[HSE] silicon disulfide (SiS₂) (No. 137): computed energy band gap = 2.54 eV
[r²SCAN] AgAl3O5 (P21/m): magnetic moment per atom = 0.00 μB per atom